When Al2AsSb (space group R-3m, #166) is calculated with LDA (remark: doubtful: it includes the strain energy of another functional's geometry), the enthalpy of formation is -0.1 eV/atom. We ran LDA on La4Co2Sn5 (space group C2/m) and found that its N(E) within ~0.4 eV of EF is 0.830 states/eV per atom.